Computed values

[DD-PBE0 on HSE06 geometries] wurtzite AlN [P63mc], Ge on Al's site next to Li on Al's site, charge +1, spin 1, about C1 symmetry, nucleus: Al with 4 N at 1.87 to 1.90 Å, 4.62 Å from the atom with the most spin (remark: the ground state is unsure; the isotropic part lacks core polarization): ²⁷Al isotropic hyperfine coupling constant = -12.9 MHz, axial part b of the aluminum-27 hyperfine interaction (A∥ = A_iso + 2b) = 0.51 MHz
[r2SCAN on HSE06 geometries] α-Al2O3, Tc_Al, charge +3, spin 1/2, about C1 symmetry, nucleus: Al with 6 O at 1.79 to 2.11 Å, 2.91 Å from the atom with the most spin (remark: the isotropic part lacks core polarization): ²⁷Al isotropic hyperfine coupling constant = 19.4 MHz, axial part b of the aluminum-27 hyperfine interaction (A∥ = A_iso + 2b) = 1.76 MHz